First-principles data

We ran Boltzmann equation in r2SCAN on corundum-type Ga<sub>2</sub>O<sub>3</sub> and found that its ratio of coherence conductivity κ<sub>c</sub> to total lattice thermal conductivity κ<sub>L</sub> at 300 K (BTE with the r2SCAN functional) is 4.00 %, its κ<sub>L</sub>,max/κ<sub>L</sub>,min at 300 K (r2SCAN, BTE) is 1.19, its r2SCAN phonon thermal conductivity κ<sub>ph</sub> in the direction of poorest heat conduction at 300 K is 14.1 W/(m K), its r2SCAN BTE mode-averaged phonon linewidth normalized by frequency at 300 K is 2.00 % and its average lattice thermal conductivity at 300 K from the Boltzmann transport equation with r2SCAN is 15.04 W/(m K). In experiments on Ga2O3 (β, C2/m), the thermal conductivity is 0.2 W/(cm K). We ran r²SCAN on PdHf<sub>2</sub>Sb<sub>3</sub> in P-4m2, tetragonal and found that its compression modulus is 110 GPa. When a CoTa<sub>4</sub>C<sub>2</sub>(130) slab in Cmcm, orthorhombic is calculated with r²SCAN, the surface formation energy is 2.43 J/m2. When the (112) surface of Sr2Cu2In in Immm is calculated with GGA-PBEsol, the surface formation energy is 0.69 J/m2. When DyICl<sub>2</sub> in C2/m, monoclinic is calculated with BSE on r2SCAN, the X-ray linear dichroism (XLD) at the chlorine K edge is 0.08 Mb and the BSE depth of the lowest-energy Cl K-edge XAS peak below the CBM is 1.5 eV. When Al<sub>2</sub>Co<sub>3</sub>B<sub>2</sub> in Cmmm, orthorhombic is calculated with r²SCAN, the maximum on-site magnetic moment is 0.84 μ_B, the saturation magnetisation μ_0M_s is 0.39 T, the absolute spin polarisation at the Fermi level is 5 % and the min(E<sub>non</sub>-FM) − E<sub>FM</sub> is 22 meV per magnetic atom. When RbSrCO<sub>3</sub>F in P-6m2, hexagonal is calculated with r²SCAN, the formation energy is -2.60 eV per atom. When Zn<sub>2</sub>AgBO<sub>4</sub> in I-42m, tetragonal is calculated with r2SCANh, the high-frequency dielectric constant is 4.01, the frequency of the lowest-lying optic mode at the zone centre is 89 1/cm and the highest Γ-point phonon frequency including LO–TO splitting is 994 1/cm. We ran r²SCAN on CrV<sub>6</sub>Ti in Pm-3, cubic and found that its shear modulus is 52 GPa and its Young's modulus E is 141 GPa. When Cu2SiSe3 in Cc is calculated with r2SCAN's bands fitted to HSE06's (with spin-orbit coupling), the HSE06+SOC band gap of the bands used is 1.38 eV. We ran r2SCAN+rVV10 on SrZn(OH)4·H2O in P-1 and found that its magnetization M is 0.00 μB/atom. We ran r²SCAN on TaTi in P2<sub>1</sub>/m, monoclinic and found that its volume is 17.6 Å³/atom. When tetragonal NdAg2Si2(101) in I4/mmm, No. 139 is calculated with r²SCAN, the surface formation energy is 1.34 J/m2. We ran r2SCAN+rVV10 on tetragonal Sm2PbTe in I41/amd, No. 141 and found that its compression modulus is 60 GPa. When wittichenite (Cu<sub>3</sub>BiS<sub>3</sub>) is calculated with an optimally tuned hybrid (PBE-based, with a spin-orbit correction), the calculated smallest vertical gap minus fundamental gap at the optimally tuned hybrid level is 0.12 eV. We ran HSE on Mg3Al2Se6 in R3 and found that its 300 K lattice thermal conductivity (LTC) along a from the Peierls–Boltzmann equation using HSE06 is 4.46 W/(m K), its κ<sub>ph</sub>,b (300 K, HSE06 BTE) is 4.46 W/(m K), its BTE-predicted c-direction phonon thermal conductivity κ<sub>ph</sub> at 300 K in HSE06 is 4.55 W/(m K), its HSE06 BTE mean free path Λ<sub>50</sub> at 50% thermal conductivity accumulation at 300 K is 84.7 nm, its HSE06-BTE average κ<sub>lat</sub> at 300 K with no isotope scattering is 4.58 W/(m K) and its 4ph share of the total scattering rate of heat-carrying phonons at 300 K (HSE06 phonon BTE) is 8.5 %. When Al<sub>8</sub>Ag in I4/mmm, tetragonal is calculated with r²SCAN, the compression modulus is 94 GPa. When marshite (CuI) is calculated with DD-r2SCANH with spin-orbit coupling, the difference between the lowest direct and fundamental band gaps (E<sub>dir</sub> − E<sub>g</sub>) in DD-r2SCANH is 0.00 eV. When Nb<sub>12</sub>TlAs<sub>4</sub>Te<sub>12</sub> in Cm, monoclinic is calculated with r2SCAN+rVV10, the formation energy is -0.63 eV per atom. We ran r²SCAN on ScHo<sub>6</sub>Se<sub>8</sub> in Fm-3m, cubic and found that its formation energy is -2.07 eV per atom. When In<sub>2</sub>CuLiTe<sub>4</sub> in I-4, tetragonal is calculated with r²SCAN, the formation energy is -0.57 eV per atom. When Bi<sub>4</sub>Ag<sub>3</sub>Ba<sub>2</sub>Li in P-4m2, tetragonal is calculated with GGA-PBEsol, the magnetization M is 0.00 μB/atom. When Y2CTe in P63/mmc is calculated with r2SCAN, with independent particles, the thin-film extinction coefficient (k) at λ = 193 nm is 1.87 and the film refractive index at 193 nm is 2.15. We ran isotropic Eliashberg theory in r2SCAN on InSb<sub>2</sub>Te<sub>4</sub> in R-3m, rhombohedral and found that its r2SCAN superconducting transition temperature from isotropic Eliashberg theory is 6.1 K. When CaY2Te4 in C2/m (temperature: 300) is calculated with Boltzmann equation in the hybrid HSE06, the average lattice thermal conductivity at 300 K (HSE06) is 2.66 W/(m K), the HSE06-BTE phonon thermal conductivity at 300 K, minimised over all directions is 1.64 W/(m K), the HSE06 Boltzmann-transport lattice thermal conductivity anisotropy (highest/lowest direction) at 300 K is 2.32, the HSE06 mean relative line width of the phonon modes at 300 K from the Peierls-Boltzmann equation is 1.45 % and the proportion of lattice thermal conductivity due to interband phonon tunnelling at 300 K (Boltzmann transport, HSE06) is 3.24 %. When Mg3CdO4 in Pm-3m is calculated with r²SCAN, the shear modulus is 96 GPa and the Young's modulus E is 240 GPa. When Ti<sub>3</sub>ZrSr<sub>4</sub>O<sub>12</sub> in I4mm, tetragonal is calculated with r2SCAN with the gap of HSE06, with independent particles, the largest principal refractive index in the long-wavelength limit is 2.13 and the single-oscillator energy E<sub>0</sub> is 7.9 eV. We ran HSE06+D3 on CNI in R3m, rhombohedral and found that its formation energy is 0.61 eV per atom. When CNI (R3m) is measured, the formation enthalpy is 166.2 kJ/mol (298 K). We ran the Boltzmann equation for a metal (on r2SCAN's electron-phonon coupling, with PBEsol's spin-orbit correction) on AuPd<sub>2</sub>Zr<sub>2</sub> in Cmcm, orthorhombic and found that its electron MFP at 300 K (r²SCAN, incl. SOC correction if any) is 5.9 nm, its ρ<sub>ph</sub>(300 K) from r2SCAN with any SOC correction is 37.83 μΩ·cm, its 300 K resistivity of 8-nm-wide square nanowires from r2SCAN, corrected for spin-orbit interaction where applicable is 59.7 μΩ·cm, its Drude scattering time τ at 300 K is 11.9 fs, its resistivity anisotropy ρ<sub>max</sub>/ρ<sub>min</sub> (r2SCAN, with any spin-orbit correction) is 1.08 and its phonon-limited resistivity at 300 K along the most conductive direction (r2SCAN, with any spin-orbit correction) is 36.23 μΩ·cm. When SnGa<sub>4</sub>O<sub>8</sub> in C2/m, monoclinic is calculated with phonons at Γ and the response to a field (r2SCAN), the total (electronic + ionic) dielectric constant passed to AMSET is 9.7 and the effective PO phonon energy ħω_PO is 71 meV. We ran r²SCAN on CuPd<sub>6</sub>Te in C2/m, monoclinic and found that its shear modulus is 38 GPa and its Young's modulus E is 105 GPa. We ran r²SCAN on Al<sub>2</sub>Pd<sub>3</sub>La<sub>2</sub> in Cmcm, orthorhombic and found that its electron-phonon resistivity at 300 K is 53.0 μΩ·cm.